compound & symmetry & case & method & remark & substitution energy [eV] \\
\hline
baddeleyite-type NOTa & - & fluorine incorporated on the oxygen sublattice (FO), substituted fraction x = 1/8 & SevenNet-0 (machine-learned potential) & - & 0.1 \\
C15b CaMgNi4 & - & gold incorporated on the nickel sublattice (AuNi), substituted fraction x = 1/16 & LDA & doubtful: it includes the strain energy of another functional's geometry & -0.5 \\
sinoite (N2OSi2) & - & gallium incorporated on the silicon sublattice (GaSi), substituted fraction x = 1/12 & PBEsol & - & 4.2 \\
hexagonal MoS4Ta & P-6m2, hexagonal & tungsten incorporated on the molybdenum sublattice (WMo), substituted fraction x = 1/4 & PBE+D3(BJ) & - & 0.1 \\
rhombohedral AlInMgO4 & R3m, rhombohedral & mercury incorporated on the aluminum sublattice (HgAl), substituted fraction x = 1/4 & MACE-MPA-0 (machine-learned potential) & - & 7.4 \\
K2NiF4 & I4/mmm & Cu substituting for Ni, 1 in 4 & AM05 & doubtful: it includes the strain energy of another functional's geometry & 0.5 \\
trigonal NbS6Sn2 & P-3m1, trigonal & chlorine incorporated on the sulfur sublattice (ClS) (site 1 of 3), substituted fraction x = 1/24 & r2SCAN & doubtful: it includes the strain energy of another functional's geometry & 0.0 \\
orthorhombic AgBiS & Pnma, orthorhombic & chlorine incorporated on the sulfur sublattice (ClS), substituted fraction x = 1/8 & LDA & doubtful: it includes the strain energy of another functional's geometry & -0.1 \\
S2Ta & - & phosphorus incorporated on the sulfur sublattice (PS) in a sheet, substituted fraction x = 1/24 & PBE & doubtful: it includes the strain energy of another functional's geometry & 1.4 \\
orthorhombic AlB2P3 & Cmc21, orthorhombic & mercury incorporated on the aluminum sublattice (HgAl), substituted fraction x = 1/12 & PBE+D3 & doubtful: it includes the strain energy of another functional's geometry & 2.0 \\
monoclinic C2Ge3Si5 & Cm, monoclinic & arsenic incorporated on the germanium sublattice (AsGe) (site 2 of 3), substituted fraction x = 1/9 & PET-MAD-S 1.6 (machine-learned potential) & - & -0.1 \\
orthorhombic Al8Ti3W & Amm2, orthorhombic & zirconium incorporated on the titanium sublattice (ZrTi) (site 2 of 3), substituted fraction x = 1/9 & PET-OMat-S (machine-learned potential) & - & -0.1 \\
M-O4TaY & C2/c, monoclinic & scandium incorporated on the yttrium sublattice (ScY), substituted fraction x = 1/4 & PET-OMat-S (machine-learned potential) & - & 1.0 \\
rhombohedral Mg2O5Zn3 & R3m, rhombohedral & gallium incorporated on the zinc sublattice (GaZn) (site 2 of 3), substituted fraction x = 1/9 & PBE & - & 0.0 \\
tetragonal Fe & I4/mmm, tetragonal & aluminum substitutional (AlFe), substituted fraction x = 1/32 & PBE & - & -0.7 \\
Sn5Ge11 & Pmm2 & Sb substituting for Sn (site 1 of 3), 1 in 10 & PET-OMAD-S (machine-learned potential) & - & 0.4 \\